Simulation summary

With DFT-r2SCAN, we obtain for AuScGe [F-43m, cubic] a crystal density of 8.64 g cm⁻³, an E_compound − E_competing phases of 11 meV atom⁻¹ and an atomisation energy per atom of 4.54 eV atom⁻¹.
Calculations on NH4Mo6S12·3NH3 [P1, triclinic] with r2SCAN+rVV10 yield a crystal density of 3.43 g cm⁻³, an E_compound − E_competing phases of 6 meV atom⁻¹, an atomisation energy per atom of 4.17 eV atom⁻¹ and an electronic DOS g(E_F) of 0.16 per eV per atom.
Calculations on ZnIr2Ru3Si4 [R-3m, rhombohedral] with DFT-r2SCAN yield a crystal density of 11.33 g cm⁻³, an E_compound − E_competing phases of 49 meV atom⁻¹, an atomisation energy per atom of 5.88 eV atom⁻¹ and an electronic DOS g(E_F) of 0.13 per eV per atom.
Calculations on Ti8In2N9 [R-3m, rhombohedral] with DFT-r2SCAN yield a crystal density of 5.84 g cm⁻³, an E_compound − E_competing phases of 46 meV atom⁻¹, an atomisation energy per atom of 6.12 eV atom⁻¹ and an electronic DOS g(E_F) of 0.34 per eV per atom.
With revTPSS, we obtain for Ti5N6 [P3, trigonal] a crystal density of 4.81 g cm⁻³ and an electronic DOS g(E_F) of 0.26 per eV per atom.
Calculations on VTiB3 [I4_1/amd, tetragonal] (non-spin-polarized) with DFT-r2SCAN yield a crystal density of 5.03 g cm⁻³, an atomisation energy per atom of 6.57 eV atom⁻¹ and an electronic DOS g(E_F) of 0.182 per eV per atom.
With r2SCAN+U, we obtain for CoHfB2O6 [R-3, rhombohedral] a crystal density of 5.98 g cm⁻³ and an E_compound − E_competing phases of 22 meV atom⁻¹.
As measured, Fe2Si (phase not stated) has a density of 7 g/cm³. Calculations on diiron silicide [P-3m1, trigonal] with DFT-r2SCAN yield a crystal density of 7.33 g cm⁻³, an E_compound − E_competing phases of 28 meV atom⁻¹, an atomisation energy per atom of 4.87 eV atom⁻¹ and an electronic DOS g(E_F) of 0.27 per eV per atom.
Calculations on Rh2Pt2La7KTe6 [P-3m1, trigonal] with r2SCAN+D4 yield a crystal density of 7.10 g cm⁻³, an E_compound − E_competing phases of 24 meV atom⁻¹ and an electronic DOS g(E_F) of 0.54 per eV per atom.
Calculations on Sn2Mg2SrCs [P4/nmm, tetragonal] with r2SCAN+rVV10 yield a crystal density of 4.21 g cm⁻³, an E_compound − E_competing phases of 18 meV atom⁻¹, an atomisation energy per atom of 2.68 eV atom⁻¹ and an electronic DOS g(E_F) of 0.42 per eV per atom.
Calculations on Se3O4 [R-3] with DFT-r2SCAN yield a crystal density of 3.73 g cm⁻³, an E_compound − E_competing phases of 75 meV atom⁻¹ and an atomisation energy per atom of 3.24 eV atom⁻¹.
Calculations on Ag2Th5Sb [I4/mcm, tetragonal] with r2SCAN+rVV10 yield a crystal density of 10.95 g cm⁻³, an E_compound − E_competing phases of 113 meV atom⁻¹, an atomisation energy per atom of 5.33 eV atom⁻¹ and an electronic DOS g(E_F) of 1.15 per eV per atom.